Simulation summary

Compound; Space group; Method; Result
Ga₃N₅Ti₂; Imm2; HSE06; heat of formation -0.81 eV atom⁻¹
AgAu; Pmmn; PBEsol; electron-phonon resistivity at 300 K 3.1 uOhm cm
AcLuNa₂S₄; P2/m; MACE-MPA-0+D3(BJ) (machine-learned potential); heat of formation -1.89 eV atom⁻¹
CsNa₂; P6₃/mmc; PBEsol; computed VBM–CBM gap 0.00 eV
AgAlMg₂; P6₃/mmc; PET-OMat-S (machine-learned potential); lowest Γ-point phonon frequency excluding acoustic modes (imaginary reported as negative) 62.69 1/cm
SrO₂ (strontium peroxide); Cmcm; HSE06; computed VBM–CBM gap 4.45 eV
AuNiPdSn₂; P3m1; optB88-vdW; density of states N(E) averaged over approximately EF ± 0.2 eV 0.422 states/eV per atom
Cd₄MgS₂Te₃; R3m; HSE06; computed VBM–CBM gap 0.97 eV